Computed values

| Formula | Case | Theory | Remark | ¹⁷O quadrupolar coupling constant C_Q [MHz] |
|---|---|---|---|---|
| amorphous In-Ga-Zn oxide (In:Ga:Zn = 1:3:6) | O atom (bonded to 1 Ga and 2 Zn; 3.10 Å from the defect) at interstitial H (charge -1; as a hydroxyl; nearest metals Ga at 2.4 Å, Zn at 2.5 Å, Zn at 2.6 Å, Zn at 2.7 Å and Ga at 2.9 Å) | LAK on r²SCAN geometries | such values missed their lab check; a learned potential made the glass; metals trap two of the electrons, and in HSE06 such forms are almost never as stable as charge +1; includes a lasting rearrangement of the glass; the sign means little, as η is near 1 | 4.00 |
| low-density a-InGaZnO4 model with ρ = 5.53 g·cm⁻³ | O atom (bonded to 1 In, 1 Ga and 1 Zn at 1.82 to 2.05 Å), defect-free, quenched sample 4 | HSE06 on r²SCAN geometries | such values missed their lab check; a learned potential made the glass | 4.15 |